Calculated properties

[r2SCAN+rVV10] a shorted capacitor of tetragonal (P4mm) PbZr0.5Ti0.5O3 (001) between SrO-ended SrVO3(001) electrodes, 17 cation planes thick, ending in (Zr,Ti)O2, ordered alloy, cubic perovskite SrVO3 strained to fit the film, abrupt single-domain model (remark: not checked against measurements; sensitive to spin; carriers spilled into the film in r2SCAN+rVV10, so barriers and fields reflect a pinned band edge, not the interface): electric displacement field in the film's middle = 64.9 μC/cm²
[r2SCAN+rVV10] a shorted capacitor of wurtzite GaN (0001) between IrO2-ended SrIrO3(001) electrodes, 8 cation planes thick, cubic perovskite SrIrO3 strained to fit the film, single domain (remark: not checked against measurements; an electrode reconstructed; an interface reacted; sensitive to spin): electric displacement field in the film's middle = 132.8 μC/cm²